Crystal & Symmetry & System & Functional & Remark & Result \\
\hline
In$_2$Al$_3$Sb$_5$ & R3m, rhombohedral & - & PET-OMAD-S (machine-learned potential) & - & lowest optical phonon at the zone centre (negative if imaginary) 28.90 cm⁻¹ \\
Zn$_4$SeSPo$_2$ & I$\bar{4}$, tetragonal & +3% uniaxial deformation along [110] & HSEsol & - & calculated smallest direct gap 1.198 eV; energy relative to the unstrained cell 4.571 meV/atom; uniaxial stress, positive in tension 1.909 GPa \\
Cs2PbF6 & P-3m1 & at 6 GPa & LDA & - & volume 15.8 Å³ per atom \\
Ga$_2$Al$_4$P$_3$Sb$_3$ & P$\bar{4}$m2, tetragonal & - & PBEsol & without LO-TO splitting & highest zone-center phonon frequency 410 cm⁻¹ \\